First-principles data

According to hybrid DFT (HSE06), C_Al in wurtzite aluminium nitride (charge +2, spin 1/2, about Cs symmetry, nucleus: Al with 4 N at 1.89 to 1.90 Å, 4.61 Å from the atom with the most spin, mean of 2 alike) has a quadrupole coupling constant C_Q(²⁷Al) of 1.65 MHz, a nuclear quadrupole coupling asymmetry η of 0.65, a spin density integrated over the atom's Voronoi cell of 0.004 electrons, a site-projected net spin of s character (PAW sphere) of 0.001 electrons, a PAW-sphere p spin population of the atom of 0.002 electrons and a d contribution to the site's PAW-sphere spin magnetisation of 0.001 electrons.
At the r2SCAN on HSE06 geometries level, Fe_i in α-aluminum(III) oxide (R-3c) (charge +1, spin 3/2, about Ci symmetry, nucleus: Al with 6 O at 1.84 to 1.98 Å, 3.68 Å from the atom with the most spin, mean of 2 alike) shows a quadrupole coupling constant C_Q(²⁷Al) of -2.32 MHz and a spin density integrated over the atom's Voronoi cell of 0.003 electrons.